Calculated properties

[HSE06 hybrid DFT] ThSiTe in I4/mmm: computed band gap = 0.00 eV
[r²SCAN+rVV10 shifted to the HSE06 gap] AgSeS5 in P-1: refractive index at long wavelengths = 3.15, electronic permittivity = 9.94, refractive index at 589 nm = 2.24, birefringence at long wavelengths = 1.272, birefringence at 589 nm = 1.226, onset of direct absorption at 1 per μm = 0.93 eV